Calculated properties

Within r²SCAN on HSE06 geometries, the Si_Ga–Vac_Ga pair in monoclinic IGZO (No. 10) (Ga and Zn ordered in rows, charge -1, spin 1/2, about C1 symmetry, nucleus: Ga with 5 O at 1.85 to 2.20 Å, 1.89 Å from the atom with the most spin) (remark: this charge is never the stable one; the isotropic part lacks core polarization; in a test radical the isotropic part was over 25% off the all-electron value) is found to have an A_iso(⁶⁹Ga) of -85.1 MHz and a Ga-69 dipolar hyperfine constant A_dip (A∥ = A_iso + 2A_dip) of -0.96 MHz.
Within DD-PBE0 on HSE06 geometries, the Fe_Ga–Vac_N pair in gallium nitride (charge +2, spin 2, about Cs symmetry, nucleus: Ga with 4 N at 1.94 to 1.96 Å, 3.2 Å from the atom with the most spin, mean of 2 alike) (remark: the isotropic part lacks core polarization) is found to have an A_iso(⁶⁹Ga) of 13.5 MHz and a Ga-69 dipolar hyperfine constant A_dip (A∥ = A_iso + 2A_dip) of 1.40 MHz.
Within PBEsol on HSE06 geometries, the Al_Ga–Vac_Ga pair in beta-gallium oxide (No. 12) (charge -1, spin 1, on the Ga site with 4 O at a mean 1.84 Å and the Ga site with 4 O at a mean 1.84 Å, about C2h symmetry, nucleus: Ga with 6 O at 1.92 to 2.11 Å, 3.46 Å from the atom with the most spin, mean of 2 alike) (remark: the isotropic part lacks core polarization) is found to have an A_iso(⁶⁹Ga) of -2.83 MHz and a Ga-69 dipolar hyperfine constant A_dip (A∥ = A_iso + 2A_dip) of 0.17 MHz.